First-principles data

At the HSE06 on r²SCAN+rVV10 geometries level, Be-substituted wurtzite Al0.75Sc0.25N, 18.8% on cation sites, with 6.25% of N sites vacant to compensate (zero stress, one Al27Sc12Be9N45 SQS supercell, coherent switching path through the planar layered-hexagonal structure) shows a calculated bandgap (at the transition state) of 2.65 eV.

At the transition-state theory on rev-vdW-DF2//r²SCAN+rVV10 level, the reaction [C4H9S]* + MoO2Cl2 → Cl* + [C4H9S]MoO2Cl* at a full inhibitor layer of butanethiol (bound by BuSH → C4H9S* + ½ H2; 6.1 per nm²), less one molecule per cell, on pristine Co(0001) (cell footprint 1.47 nm², gas pressure set to 10 Pa) (remark: not checked against measurements; a higher saddle may lie on the way; no saddle was found; the products lie above the transition state; with estimated vibrations) shows a log10(forward TOF / s⁻¹) at 400 °C, without the back reaction of 4.2.

At the r²SCAN+rVV10 level, non-polar orthorhombic (Pbcn) HfO2 with Y on 6.25% of the cation sites, compensating vacancies on 1.56% of the O sites and uncompensated vacancies on 3.12% of the O sites (stress-free, one quasi-random Hf30Y2O61 cell) (remark: an electronic state is unsure) shows a volume per cation of 36.34 Å^3.

According to LAK on r²SCAN geometries, an O atom (neighbours Ga at 1.83 Å (which has 4 O), Zn at 1.97 Å (3 O), In at 2.13 Å (5 O); 3.14 Å from the defect) at an O vacancy (charge +1; the missing O was bonded to 1 In, 1 Ga and 1 Zn; nearest metals Ga at 1.5 Å, Zn at 2.0 Å, In at 2.4 Å, Zn at 3.0 Å and In at 3.6 Å) in amorphous InGaZnO4 of low density (5.24 g/cm³) (remark: a learned potential made the glass; this form is never the stable one in HSE06) has a s-channel spin population in the atom's projector augmented-wave sphere of 0.007 electrons and a p-orbital spin population in the atom's PAW sphere of 0.067 electrons.

At the ωB97M-V//ωB97X-D3(BJ) level, gaseous ZnCl2(C2H4) (name: dichloro(ethylene)zinc) (remark: not checked against measurements) shows an IE_v of 10.81 eV, a vertical electron affinity of 0.13 eV, an electron affinity (adiabatic) of 1.25 eV and an anion VDE of 2.41 eV.

According to CCSD(T)//ωB97X-D3(BJ), the gas-phase ion-pair formation e⁻ + AlPhCl2 → AlCl2⁻ + Ph⁺ + e⁻ (remark: not checked against measurements) has a 0 K thermochemical limit for the reaction of 9.97 eV.

According to rev-vdW-DF2, cleavage of COOH* into CO* and OH* on PtSi(011) terminated by Si (axis convention b < a < c) has a C-O bond length in the transition state (breaking bond) of 1.55 Å, an absolute value of the transition-state imaginary frequency, frozen slab of 224 1/cm, a net charge on the adsorbate at the saddle point (Bader partitioning) of -0.81 e and a ΔE_ZPE‡ for the forward reaction of -0.06 eV.

At the DD-PBE0 on r²SCAN geometries level, an extra Co atom in amorphous fluorosilicate glass (SiOF) with 7% F (total charge +2, E_F halfway between the band edges, sample mean over cells with the metal at each cell's lowest-energy site) (remark: not checked against measurements; the glass is a bond-switching model) shows a solution energy referenced to the isolated Co atom of -1.62 eV.

At the B2GP-PLYP-D3(BJ)//ωB97X-D3(BJ) level, the gas-phase dissociation Ti(NMe2)(OH)3 → Ti(OH)3 + NMe2 (remark: not checked against measurements) shows a BDE(0 K) of 3.14 eV.

According to LDA on r²SCAN+rVV10 geometries, a free-standing (-111) slab of monoclinic (P21/c) HfO2 with 6 cation layers (1 Hf replaced by Be in the middle of the film, with 1 O vacancy, per 44 Å² cell, no adsorbates) (remark: not checked against measurements) has a solution energy (taking up wurtzite BeO and giving off monoclinic HfO2) of 3.309 eV per Be and an absolute difference in vacuum-level step between the doped and undoped films of 0.35 eV.

At the rev-vdW-DF2 level, the N in-diffusion saddle point at the (111)-oriented Rh surface (the most weakly bound atom of an adsorbed layer of 5.3 N atoms/nm² (3 per cell), with the others left on the surface, between its most stable site up to 2.15 Å deep and that 2.15 to 4.3 Å deep) shows a vertical offset of N above the highest atoms of the clean substrate of -1.92 Å, a shortest N–Rh distance of 1.79 Å, a distance between N and its nearest N neighbour in the adsorbed layer of 3.51 Å and a net Bader charge of N of -0.73 e.

According to scalar-relativistic PBE0, a neutral Si atom interacting with a neutral Sn atom in vacuum (lowest-lying state found, central collision (b = 0), energy in the centre-of-mass frame) (remark: not checked against measurements) has a distance of closest approach r_0 at E = 1 eV of 1.850 Å, a distance of closest approach r_0 at E = 3 eV of 1.751 Å, a distance of closest approach r_0 at E = 10 eV of 1.554 Å, a distance of closest approach r_0 at E = 30 eV of 1.308 Å, a distance of closest approach r_0 at E = 100 eV of 1.022 Å and a distance of closest approach r_0 at E = 300 eV of 0.791 Å.